Relaxed structures from a DFT study of a Si dangling bond (backed by two O and one Si) near the interface of SiO2 on Si(001) (model 2)

They can include metastable forms and reference structures, such as a clean host or a free molecule. Learned potentials proposed many of the starting structures, and made any amorphous part.

A reaction's end (FH7O85Si167), relaxed in r2SCAN:
260
Lattice="12.1738 0 0 0 12.1738 0 0.0833 -0.0539 29.9199" pbc="T T T"
H 12.127 8.184 0.056
Si 9.07 6.952 0.203
Si 7.028 10.749 0.539
Si 4.107 5.25 0.663
O 7.853 7.937 0.656
Si 0.933 0.409 0.816
O 8.605 5.579 0.925
H 3.525 1.233 1.115
Si 10.062 3.011 1.09
O 3.863 6.801 1.054
Si 11.166 7.757 1.088
O 2.043 11.423 1.139
Si 4.91 1.762 1.217
Si 0.026 4.099 1.216
Si 10.909 11.645 1.259
Si 7.316 8.841 1.936
O 2.986 9.1 1.883
Si 6.146 0.055 2.211
Si 8.735 4.593 2.228
Si 1.133 2.336 2.296
Si 4.736 3.76 2.367
Si 3.54 7.65 2.411
Si 9.921 1.152 2.481
Si 12.055 6.069 2.461
Si 10.993 9.655 2.463
Si 2.512 10.565 2.451
Si 6.739 4.272 3.531
Si 5.588 7.998 3.503
Si 7.929 0.661 3.634
Si 9.031 9.186 3.618
Si 4.352 11.496 3.613
Si 2.957 3.005 3.678
Si 1.796 6.675 3.702
Si 10.274 5.458 3.819
Si 0.636 10.222 3.826
Si 11.648 1.812 3.874
Si 6.129 6.124 4.894
Si 3.678 1.163 4.974
Si 7.308 2.477 4.988
Si 2.392 4.837 5.05
Si 9.639 7.348 5.043
Si 4.939 9.712 5.013
Si 8.491 10.991 5.015
Si 0.049 12.105 5.127
Si 10.972 3.654 5.157
Si 1.222 8.428 5.166
Si 5.488 1.827 6.349
Si 4.292 5.476 6.307
Si 1.895 0.56 6.417
Si 9.112 3.031 6.425
Si 7.856 6.7 6.403
Si 11.501 7.884 6.431
Si 3.104 9.091 6.402
Si 6.705 10.356 6.402
Si 10.335 11.536 6.401
Si 0.618 4.267 6.485
Si 6.097 0.008 7.737
Si 4.883 3.656 7.716
Si 3.68 7.268 7.745
Si 9.739 1.189 7.761
Si 1.252 2.395 7.771
Si 8.5 4.869 7.764
Si 12.143 6.085 7.817
Si 7.28 8.527 7.767
Si 10.938 9.725 7.78
Si 2.484 10.916 7.773
Si 7.922 0.578 9.111
Si 11.586 1.772 9.118
Si 3.069 3.033 9.116
Si 6.689 4.244 9.125
Si 1.834 6.71 9.121
Si 5.466 7.913 9.132
Si 9.109 9.114 9.124
Si 0.622 10.328 9.113
Si 4.294 11.567 9.12
Si 10.319 5.455 9.154
Si 3.671 1.198 10.493
Si 7.289 2.383 10.466
Si 10.944 3.592 10.464
Si 2.443 4.869 10.457
Si 6.101 6.094 10.475
Si 9.727 7.311 10.49
Si 1.227 8.53 10.506
Si 4.872 9.752 10.492
Si 8.528 10.939 10.491
Si 12.198 12.127 10.512
Si 9.118 2.95 11.815
Si 0.602 4.242 11.787
Si 4.276 5.477 11.816
Si 6.698 10.361 11.845
Si 1.864 0.557 11.876
Si 5.487 1.784 11.87
Si 7.912 6.724 11.852
Si 11.546 7.932 11.853
Si 3.046 9.18 11.867
Si 10.365 11.496 11.872
Si 1.249 2.433 13.136
Si 8.501 4.816 13.088
Si 12.125 6.063 13.128
Si 3.691 7.33 13.141
Si 9.712 1.125 13.215
Si 4.904 3.651 13.176
Si 7.353 8.593 13.223
Si 10.981 9.713 13.324
Si 6.038 12.118 13.268
Si 2.435 10.935 13.354
Si 11.602 1.784 14.45
Si 1.804 6.729 14.376
Si 3.08 3.031 14.497
Si 6.744 4.258 14.527
Si 10.271 5.417 14.46
Si 5.52 7.95 14.515
Si 7.872 0.505 14.608
Si 9.138 9.156 14.708
Si 0.601 10.337 14.767
Si 4.274 11.489 14.757
Si 2.542 4.973 15.691
Si 10.974 3.593 15.771
Si 6.353 6.19 15.817
Si 7.402 2.438 15.854
Si 9.403 7.1 15.867
Si 12.149 0.134 16.019
Si 3.665 1.276 15.956
Si 1.16 8.337 15.97
Si 4.865 9.553 16.13
Si 8.494 10.97 16.172
O 7.867 6.647 16.441
Si 0.608 4.478 16.949
Si 4.223 6.014 17.034
Si 11.484 7.28 17.123
Si 5.563 1.976 17.19
Si 9.358 2.601 17.183
Si 10.104 0.271 17.258
Si 1.796 0.897 17.34
Si 3.208 8.208 17.294
O 12.121 5.847 17.604
Si 6.753 9.942 17.571
O 5.314 3.306 18.096
O 6.024 0.811 18.215
H 2.164 11.943 18.233
Si 1.454 2.984 18.501
O 11.324 8.099 18.507
O 9.158 3.388 18.637
Si 4.264 4.379 18.704
O 2.992 8.52 18.897
O 2.882 3.588 19.034
Si 6.019 11.599 19.034
O 9.881 10.168 19.189
Si 7.293 8.32 19.318
O 8.849 7.837 19.442
Si 10.48 11.655 19.421
O 6.288 7.044 19.46
Si 10.253 8.653 19.561
O 4.521 11.374 19.62
O 0.462 2.897 19.78
O 12.05 11.672 19.875
O 4.864 4.911 20.11
Si 8.917 3.222 20.234
O 7.047 11.74 20.275
O 7.895 2.001 20.48
Si 2.946 8.32 20.507
Si 5.391 6.341 20.642
O 9.64 0.083 20.672
F 6.992 9.124 20.669
O 2.322 0.027 20.801
Si 8.112 0.498 21.032
O 10.315 2.895 20.969
O 8.252 4.511 20.965
O 4.105 7.272 20.975
O 1.465 7.873 20.967
O 11.034 8.695 20.959
Si 3.648 11.269 20.973
Si 11.9 2.745 21.201
O 3.237 9.733 21.216
Si 0.749 12.096 21.188
Si 12.207 7.903 21.736
O 0.162 1.304 21.784
O 11.703 6.37 21.8
O 6.315 5.983 21.935
O 4.547 11.725 22.228
O 0.155 3.853 22.276
Si 7.345 4.772 22.294
O 0.664 10.973 22.318
H 7.927 0.402 22.482
O 6.609 3.394 22.747
Si 12.015 5.283 22.938
O 0.146 8.62 23.193
H 8.46 7.296 23.328
O 9.068 8.041 23.297
H 8.499 8.815 23.357
O 8.247 5.23 23.573
Si 12.223 10.191 23.574
O 1.152 5.793 23.712
Si 4.585 0.015 23.768
O 4.952 1.581 23.751
O 10.715 10.748 23.793
O 10.823 5.259 24.01
Si 6.111 2.635 24.094
O 3.13 11.918 24.422
Si 9.428 4.78 24.609
O 5.699 11.405 24.626
O 9.52 3.164 24.714
O 8.197 10.641 24.742
O 7.311 1.834 24.845
O 0.956 10.487 24.893
O 3.243 5.23 25.005
O 5.619 6.362 24.955
O 6.323 8.886 24.95
Si 9.723 11.089 25.022
O 5.496 3.755 25.071
O 9.652 0.53 25.235
Si 1.657 5.41 25.182
Si 6.72 10.403 25.346
Si 8.82 1.906 25.444
Si 4.748 5.106 25.493
Si 2.382 10.977 25.496
O 0.985 3.98 25.601
Si 6.052 7.609 25.887
O 3.318 9.712 25.878
O 9.2 5.452 26.066
O 1.286 6.624 26.194
O 10.283 10.179 26.23
O 2.924 2.462 26.55
O 7.385 7.254 26.727
O 0.46 1.558 26.81
Si 1.386 2.913 26.76
O 4.859 7.914 26.933
O 2.154 11.753 26.894
O 8.769 2.234 27.023
O 6.679 10.548 26.976
O 4.735 5.164 27.111
H 3.631 2.649 27.178
Si 8.284 6.027 27.27
Si 3.731 9.004 27.284
O 12.018 8.506 27.491
Si 1.093 7.436 27.584
Si 11.122 9.875 27.566
Si 0.9 0.233 27.668
O 7.309 4.818 27.758
O 11.997 11.215 27.84
O 2.426 8.304 27.928
O 5.435 2.921 28.076
O 1.146 3.695 28.139
Si 5.774 4.514 28.148
O 5.51 0.3 28.262
O 4.421 10.061 28.314
Si 5.837 10.873 28.355
O 9.279 0.152 28.495
Si 8.876 1.722 28.536
O 9.161 6.589 28.516
O 0.921 6.283 28.729
O 10.006 9.785 28.765
Si 5.865 1.68 29.041
O 1.265 0.745 29.166
O 7.458 1.827 29.301
Si 1.312 4.79 29.293
O 9.882 2.647 29.399
O 5.493 5.129 29.607
Si 9.392 11.094 29.584
O 2.883 4.722 29.747

A reaction's end (FH7O85Si167), relaxed in r2SCAN:
260
Lattice="12.1738 0 0 0 12.1738 0 0.0833 -0.0539 29.9199" pbc="T T T"
H 12.13 8.175 0.058
Si 9.077 6.949 0.223
Si 7.025 10.757 0.539
O 7.868 7.961 0.636
Si 4.106 5.252 0.672
Si 0.938 0.406 0.81
O 8.579 5.606 0.978
H 3.529 1.235 1.144
Si 10.051 3.016 1.089
O 3.866 6.805 1.056
Si 11.172 7.755 1.097
O 2.048 11.423 1.143
Si 4.914 1.767 1.241
Si 0.019 4.097 1.215
Si 10.911 11.644 1.254
Si 7.322 8.847 1.927
O 2.988 9.102 1.888
Si 6.151 0.055 2.22
Si 1.133 2.335 2.29
Si 8.731 4.591 2.251
Si 4.735 3.768 2.38
Si 3.544 7.652 2.415
Si 9.921 1.152 2.477
Si 12.058 6.065 2.466
Si 10.999 9.658 2.465
Si 2.516 10.567 2.455
Si 6.737 4.27 3.547
Si 5.595 7.999 3.5
Si 7.934 0.661 3.638
Si 9.035 9.186 3.614
Si 4.356 11.497 3.617
Si 2.953 3.006 3.68
Si 1.799 6.674 3.704
Si 10.28 5.455 3.829
Si 0.639 10.224 3.829
Si 11.649 1.812 3.869
Si 6.132 6.129 4.898
Si 3.678 1.164 4.974
Si 7.31 2.474 4.995
Si 9.641 7.35 5.043
Si 4.942 9.711 5.013
Si 8.495 10.99 5.014
Si 2.392 4.838 5.053
Si 0.05 12.107 5.127
Si 10.978 3.651 5.16
Si 1.224 8.429 5.167
Si 4.293 5.48 6.308
Si 1.895 0.563 6.416
Si 5.487 1.828 6.35
Si 9.115 3.032 6.425
Si 7.859 6.705 6.404
Si 11.503 7.887 6.431
Si 3.106 9.092 6.401
Si 6.707 10.358 6.402
Si 10.337 11.538 6.401
Si 0.62 4.269 6.488
Si 6.097 0.01 7.737
Si 4.885 3.659 7.714
Si 3.681 7.271 7.745
Si 9.74 1.191 7.76
Si 1.254 2.397 7.771
Si 8.504 4.873 7.762
Si 12.143 6.089 7.816
Si 7.282 8.532 7.767
Si 10.94 9.728 7.779
Si 2.485 10.919 7.771
Si 7.921 0.584 9.109
Si 11.586 1.776 9.114
Si 3.071 3.038 9.113
Si 6.692 4.248 9.121
Si 1.834 6.714 9.119
Si 5.467 7.917 9.13
Si 9.11 9.121 9.123
Si 0.623 10.332 9.111
Si 4.294 11.571 9.118
Si 10.32 5.461 9.153
Si 3.671 1.204 10.489
Si 7.29 2.389 10.464
Si 10.944 3.596 10.459
Si 2.443 4.873 10.454
Si 6.104 6.098 10.47
Si 9.728 7.317 10.487
Si 1.226 8.535 10.503
Si 4.872 9.757 10.488
Si 8.528 10.947 10.489
Si 12.198 12.133 10.507
Si 9.119 2.959 11.811
Si 0.601 4.246 11.782
Si 4.279 5.48 11.808
Si 7.913 6.73 11.848
Si 6.697 10.369 11.839
Si 1.863 0.568 11.87
Si 5.486 1.793 11.866
Si 11.546 7.94 11.85
Si 3.045 9.186 11.861
Si 10.365 11.506 11.867
Si 1.249 2.441 13.136
Si 8.503 4.824 13.087
Si 12.122 6.066 13.12
Si 3.696 7.333 13.129
Si 9.716 1.136 13.21
Si 4.902 3.659 13.174
Si 7.354 8.601 13.214
Si 10.98 9.724 13.318
Si 2.434 10.946 13.342
Si 6.036 12.128 13.261
Si 1.809 6.727 14.355
Si 11.601 1.798 14.453
Si 3.077 3.042 14.499
Si 6.743 4.267 14.522
Si 10.271 5.428 14.46
Si 5.521 7.958 14.504
Si 7.873 0.515 14.594
Si 9.136 9.165 14.7
Si 4.269 11.502 14.747
Si 0.6 10.354 14.755
Si 2.535 4.984 15.694
Si 7.402 2.443 15.843
Si 10.977 3.608 15.778
Si 6.354 6.201 15.809
Si 9.405 7.113 15.865
Si 1.171 8.347 15.928
Si 12.147 0.145 16.021
Si 3.657 1.282 15.955
Si 4.86 9.566 16.11
Si 8.488 10.982 16.157
O 7.867 6.658 16.431
Si 0.601 4.508 16.967
Si 4.221 6.035 17.023
Si 11.504 7.316 17.093
Si 5.559 1.99 17.175
Si 9.352 2.616 17.179
Si 10.097 0.273 17.255
Si 1.786 0.923 17.348
Si 3.201 8.223 17.265
Si 6.746 9.952 17.549
O 12.12 5.886 17.614
O 5.308 3.334 18.053
O 6.018 0.853 18.241
H 2.152 11.968 18.24
O 11.378 8.213 18.439
Si 1.45 3.014 18.521
O 9.139 3.423 18.621
Si 4.269 4.401 18.69
O 2.956 8.544 18.857
O 2.89 3.608 19.033
Si 5.992 11.617 19.003
O 8.888 7.77 19.241
O 9.822 10.163 19.241
Si 7.341 8.324 19.287
Si 10.455 11.646 19.416
O 6.297 7.096 19.503
Si 10.247 8.633 19.493
O 4.514 11.373 19.614
O 0.478 2.938 19.817
O 12.024 11.643 19.865
O 4.904 4.914 20.083
Si 8.895 3.257 20.217
O 7.049 11.73 20.266
O 7.865 2.028 20.434
Si 2.909 8.321 20.465
Si 5.376 6.354 20.644
O 9.619 0.108 20.659
O 7.23 9.156 20.709
H 7.333 10.126 20.66
O 2.299 0.037 20.779
O 10.293 2.899 20.941
O 4.038 7.236 20.902
O 1.419 7.872 20.91
O 10.946 8.579 20.935
Si 8.103 0.548 21.015
O 8.235 4.533 20.968
Si 3.62 11.268 20.961
Si 11.874 2.741 21.211
O 3.168 9.742 21.167
Si 0.729 12.084 21.17
Si 12.18 7.862 21.698
O 0.118 1.282 21.761
O 11.716 6.32 21.801
O 6.283 5.988 21.945
H 6.222 9.003 21.92
O 4.52 11.745 22.202
O 0.098 3.807 22.339
Si 7.332 4.795 22.308
O 0.655 10.956 22.296
H 7.898 0.447 22.461
F 5.526 9.002 22.565
O 6.605 3.403 22.747
Si 12.01 5.261 22.971
O 0.091 8.6 23.149
O 8.253 5.23 23.575
Si 12.219 10.172 23.552
O 1.165 5.766 23.716
Si 4.591 -0.013 23.757
O 4.977 1.553 23.752
O 10.712 10.728 23.783
O 10.82 5.309 24.047
Si 6.122 2.624 24.09
O 3.133 11.895 24.411
Si 9.42 4.791 24.618
O 5.695 11.365 24.611
O 9.547 3.176 24.717
O 7.341 1.833 24.824
O 8.202 10.681 24.758
O 0.967 10.443 24.864
O 3.262 5.23 25.018
O 5.657 6.341 24.988
Si 9.731 11.099 25.017
O 5.498 3.73 25.079
O 6.4 8.865 25.064
O 9.696 0.544 25.219
Si 1.675 5.401 25.19
Si 8.846 1.91 25.433
Si 6.736 10.403 25.363
Si 4.769 5.092 25.505
Si 2.386 10.949 25.48
O 1.002 3.975 25.613
Si 6.064 7.58 25.944
O 3.319 9.689 25.878
O 9.181 5.446 26.081
O 1.292 6.622 26.19
O 10.296 10.177 26.218
O 2.931 2.441 26.56
O 0.464 1.551 26.811
Si 1.398 2.901 26.769
O 7.361 7.209 26.834
O 2.142 11.731 26.872
O 8.777 2.226 27.014
O 4.834 7.875 26.951
O 6.686 10.61 26.992
O 4.751 5.144 27.122
H 3.643 2.631 27.181
Si 8.285 5.982 27.317
Si 3.726 8.985 27.287
O 12.007 8.494 27.487
Si 1.087 7.43 27.582
Si 11.12 9.869 27.563
Si 0.904 0.22 27.661
O 7.326 4.758 27.802
O 11.999 11.205 27.844
O 2.41 8.306 27.937
O 5.412 2.907 28.098
O 1.158 3.679 28.15
Si 5.778 4.492 28.169
O 5.447 0.295 28.299
O 4.423 10.042 28.312
Si 5.822 10.878 28.362
O 9.296 0.154 28.494
Si 8.871 1.717 28.529
O 9.19 6.535 28.548
O 0.914 6.271 28.722
O 10 9.782 28.757
Si 5.848 1.668 29.06
O 1.278 0.73 29.158
O 7.447 1.794 29.284
Si 1.31 4.785 29.295
O 9.857 2.658 29.399
O 5.493 5.123 29.621
Si 9.393 11.092 29.579
O 2.879 4.726 29.76

A reaction's end (FH7O85Si167), relaxed in r2SCAN:
260
Lattice="12.1738 0 0 0 12.1738 0 0.0833 -0.0539 29.9199" pbc="T T T"
H 12.124 8.182 0.058
Si 9.069 6.95 0.217
Si 7.016 10.749 0.551
Si 4.1 5.253 0.671
O 7.856 7.947 0.653
Si 0.93 0.404 0.812
O 8.591 5.589 0.951
H 3.52 1.234 1.14
Si 10.05 3.009 1.092
O 3.87 6.807 1.055
Si 11.167 7.755 1.094
O 2.043 11.423 1.141
Si 4.905 1.764 1.235
Si 0.015 4.093 1.22
Si 10.905 11.642 1.26
Si 7.316 8.841 1.941
O 2.99 9.104 1.885
Si 6.144 0.057 2.222
Si 8.731 4.591 2.242
Si 1.132 2.333 2.293
Si 4.734 3.767 2.376
Si 3.543 7.654 2.414
Si 9.919 1.151 2.483
Si 12.056 6.066 2.462
Si 10.995 9.655 2.467
Si 2.513 10.567 2.454
Si 6.737 4.274 3.54
Si 5.59 8.001 3.506
Si 7.93 0.663 3.639
Si 9.033 9.188 3.62
Si 4.351 11.499 3.619
Si 2.953 3.008 3.68
Si 1.798 6.677 3.702
Si 10.277 5.458 3.824
Si 0.638 10.224 3.828
Si 11.648 1.812 3.873
Si 6.132 6.13 4.899
Si 3.679 1.168 4.976
Si 7.311 2.48 4.993
Si 9.642 7.352 5.044
Si 4.942 9.716 5.016
Si 8.495 10.994 5.017
Si 2.394 4.842 5.051
Si 0.052 12.108 5.128
Si 10.978 3.656 5.157
Si 1.226 8.431 5.166
Si 4.294 5.483 6.308
Si 1.897 0.567 6.417
Si 5.49 1.833 6.35
Si 9.117 3.037 6.424
Si 7.86 6.708 6.404
Si 11.505 7.891 6.431
Si 3.108 9.096 6.402
Si 6.708 10.363 6.404
Si 10.339 11.541 6.402
Si 0.621 4.274 6.486
Si 6.102 0.017 7.737
Si 4.889 3.665 7.715
Si 3.686 7.276 7.746
Si 9.745 1.197 7.758
Si 1.257 2.403 7.77
Si 8.508 4.878 7.761
Si 12.148 6.094 7.817
Si 7.286 8.536 7.767
Si 10.944 9.732 7.78
Si 2.49 10.924 7.772
Si 7.928 0.59 9.108
Si 11.591 1.782 9.114
Si 3.075 3.044 9.113
Si 6.698 4.254 9.122
Si 1.839 6.72 9.12
Si 5.473 7.923 9.131
Si 9.115 9.125 9.124
Si 0.628 10.338 9.111
Si 4.3 11.577 9.118
Si 10.325 5.468 9.152
Si 3.678 1.212 10.488
Si 7.301 2.396 10.463
Si 10.95 3.604 10.457
Si 2.452 4.881 10.454
Si 6.116 6.106 10.471
Si 9.735 7.324 10.491
Si 1.234 8.542 10.504
Si 4.881 9.764 10.488
Si 8.536 10.954 10.487
Si 0.032 12.14 10.507
Si 9.129 2.968 11.812
Si 0.606 4.256 11.778
Si 4.291 5.489 11.806
Si 6.707 10.377 11.839
Si 1.871 0.575 11.869
Si 5.496 1.8 11.862
Si 7.923 6.736 11.855
Si 11.554 7.95 11.853
Si 3.054 9.195 11.861
Si 10.373 11.512 11.866
Si 1.255 2.451 13.129
Si 8.515 4.829 13.097
Si 12.133 6.076 13.12
Si 3.71 7.343 13.127
Si 9.727 1.144 13.208
Si 4.918 3.667 13.168
Si 7.367 8.613 13.217
Si 10.991 9.736 13.322
Si 2.445 10.956 13.343
Si 6.046 12.137 13.259
Si 1.823 6.737 14.351
Si 11.613 1.803 14.451
Si 3.089 3.053 14.48
Si 6.752 4.27 14.53
Si 10.288 5.437 14.466
Si 5.533 7.974 14.505
Si 7.883 0.529 14.59
Si 9.149 9.178 14.707
Si 4.28 11.513 14.746
Si 0.612 10.369 14.759
Si 2.561 4.992 15.68
Si 10.996 3.611 15.778
Si 6.37 6.215 15.803
Si 3.665 1.302 15.936
Si 7.409 2.443 15.856
Si 9.425 7.126 15.874
Si 1.192 8.358 15.922
Si 12.167 0.164 16.03
Si 4.874 9.581 16.116
Si 8.504 11.006 16.154
O 7.883 6.669 16.43
Si 0.64 4.491 16.955
Si 4.238 6.055 17.012
Si 11.542 7.305 17.089
Si 10.109 0.3 17.25
Si 5.552 1.994 17.178
Si 9.364 2.632 17.18
Si 3.212 8.236 17.271
Si 1.817 0.941 17.353
Si 6.76 9.997 17.548
O 12.152 5.868 17.586
O 5.329 3.353 18.041
O 5.918 0.834 18.245
H 2.193 11.979 18.233
Si 1.51 3.036 18.535
O 11.461 8.149 18.472
O 9.148 3.435 18.623
Si 4.32 4.442 18.69
O 2.944 8.538 18.863
Si 5.968 11.612 19.044
O 2.936 3.659 19.057
O 8.932 7.75 19.147
O 9.912 10.139 19.114
Si 7.416 8.375 19.229
Si 10.46 11.637 19.392
Si 10.285 8.617 19.45
O 6.296 7.268 19.603
O 4.484 11.288 19.616
O 0.533 2.952 19.827
O 12.026 11.658 19.86
O 5.016 4.99 20.035
Si 8.918 3.244 20.221
O 6.951 11.794 20.314
O 7.91 2.01 20.444
Si 2.868 8.29 20.467
F 7.586 9.286 20.543
O 9.588 0.024 20.639
Si 5.389 6.433 20.691
O 2.299 0 20.792
O 10.331 2.893 20.919
O 3.946 7.158 20.904
O 1.365 7.863 20.891
O 10.9 8.583 20.933
Si 8.086 0.51 21.018
O 8.257 4.516 20.987
Si 3.607 11.211 20.971
Si 11.907 2.744 21.205
O 3.131 9.694 21.206
Si 0.727 12.078 21.17
Si 12.136 7.859 21.691
O 0.143 1.287 21.763
O 11.67 6.318 21.804
O 6.28 5.963 21.976
H 6.593 9.094 22.122
O 5.709 8.734 22.233
O 4.5 11.692 22.219
O 0.114 3.812 22.34
Si 7.326 4.765 22.307
O 0.619 10.956 22.301
H 7.934 0.44 22.474
O 6.6 3.367 22.733
Si 11.988 5.258 22.967
O 12.231 8.593 23.143
H 5.669 8.481 23.161
O 8.222 5.197 23.597
Si 12.193 10.163 23.553
O 4.95 1.543 23.747
O 1.128 5.786 23.725
Si 4.566 -0.022 23.756
O 10.686 10.714 23.799
O 10.797 5.278 24.041
Si 6.099 2.613 24.08
O 3.116 11.883 24.424
Si 9.403 4.763 24.623
O 5.679 11.363 24.616
O 9.527 3.148 24.73
O 7.303 1.826 24.845
O 8.175 10.614 24.77
O 0.95 10.423 24.863
O 5.476 3.74 25.048
O 3.225 5.216 25.012
O 5.59 6.363 24.983
O 6.297 8.858 25.019
Si 9.699 11.069 25.028
O 9.637 0.51 25.237
Si 1.64 5.403 25.193
Si 8.811 1.892 25.446
Si 6.701 10.389 25.371
Si 4.732 5.084 25.493
Si 2.362 10.935 25.486
O 0.964 3.979 25.62
O 3.303 9.678 25.894
Si 6.027 7.577 25.956
O 9.181 5.435 26.085
O 1.28 6.626 26.2
O 10.267 10.154 26.233
O 2.91 2.446 26.533
O 0.444 1.548 26.813
Si 1.376 2.899 26.765
O 7.363 7.221 26.78
O 2.116 11.72 26.875
O 8.754 2.217 27.026
O 4.834 7.889 26.995
O 6.651 10.549 26.997
O 4.731 5.137 27.11
H 3.618 2.612 27.167
Si 8.276 5.993 27.301
Si 3.705 8.99 27.315
O 11.993 8.492 27.498
Si 1.07 7.425 27.594
Si 11.1 9.862 27.575
Si 0.88 0.216 27.663
O 7.303 4.78 27.783
O 11.971 11.206 27.843
O 2.394 8.3 27.956
O 5.413 2.901 28.086
O 1.159 3.67 28.153
Si 5.761 4.49 28.158
O 5.476 0.29 28.284
O 4.393 10.057 28.335
Si 5.81 10.867 28.378
O 9.271 0.145 28.503
Si 8.862 1.713 28.541
O 9.164 6.561 28.535
O 0.894 6.262 28.726
O 9.984 9.775 28.772
Si 5.848 1.668 29.057
O 1.262 0.725 29.157
O 7.443 1.81 29.304
Si 1.301 4.777 29.3
O 9.862 2.646 29.402
O 5.479 5.121 29.609
Si 9.379 11.088 29.592
O 2.869 4.731 29.762
